Sn3TeSe8, point defect Bi_Se (next to 3 Sn) in a sheet, 1 out of 24 / HSE06 (remark: doubtful) / electron work function 5.93 eV
SnW2S4Se2, point defect Cl_Se (next to 1 Sn and 2 W) in a sheet, x_Cl = 25% / SCAN (remark: doubtful) / electron work function 5.21 eV
(110) Pd3RhSc4 surface (P4/mmm), 6.8 Å thick film / r2SCAN / electron work function 3.76 eV
(10-10) Sc3O surface (R-3c), 6.4 Å thick film / PBEsol / electron work function 3.09 eV
(110) Al3Rh2Fe surface (P4/mmm), 8.3 Å thick film / r2SCAN / electron work function 4.78 eV
(001) rocksalt yttrium monosulphide surface, 13.6 Å thick film / PBEsol (remark: doubtful) / electron work function 2.54 eV
IrNb2S6 (C2/m), two-dimensional structure, 2-layer-thick film / r2SCAN+D3(BJ) (remark: doubtful) / electron work function 5.08 eV
(100) WV surface (P4/nmm), 9.2 Å thick film / r2SCAN / electron work function 4.06 eV
PtSbSe (P213), (001) surface, 12.7 Å film / r2SCAN / electron work function 4.83 eV
AuIn2SnBi (P3m1), (11-20) surface, 6.8 Å film / PBEsol / electron work function 3.99 eV
(010) Sn2Ni surface (Pnma), 4.0 Å thick film / r2SCAN / electron work function 4.55 eV
(10-10) In6Ag3Ba2 surface (P-62m), 22.3 Å thick film / PBEsol / electron work function 3.10 eV
(001) Ga2Pt4Sr surface (P42/mnm), 10.0 Å thick film / optB88-vdW / electron work function 4.04 eV
Al5CuRu4, (110) thin film, ~9 Å thick ({310} of the parent cubic lattice), outermost Ru replaced by Ni / HSE12s / electron work function 4.18 eV
(010) CoZr2Si surface (Pmc21), 15.9 Å thick film / r2SCAN+rVV10 / electron work function 3.83 eV
(11-20) In3Pd2 surface (P-3m1), 4.5 Å thick film / HSE06 / electron work function 4.36 eV
(10-10) InPd3Hf2 surface (P-3m1), 8.0 Å thick film / r2SCAN / electron work function 4.13 eV
Ta5Co (Cmmm), (010) surface, 19.9 Å film / r2SCAN / electron work function 4.67 eV
Ru3Rh (Imm2), (100) surface, 6.7 Å film / HSEsol / electron work function 4.63 eV
(100) GaPt2Sc2 surface (Immm), 8.5 Å thick film / r2SCAN+SOC / electron work function 4.22 eV
Nb5Ru3 (P4/mmm), (110) surface, 11.2 Å film / r2SCAN / electron work function 4.26 eV
HfZrCTe (P-3m1), (11-20) surface, 7.0 Å film / PBEsol / electron work function 3.95 eV
Hf2Zr3N5 (I4/mmm), (110) surface, 9.1 Å film / HSE06 (remark: doubtful) / electron work function 1.83 eV
(101) Cu4Ta5Ge4 surface (I4/m), 6.9 Å thick film / HSE12s / electron work function 4.29 eV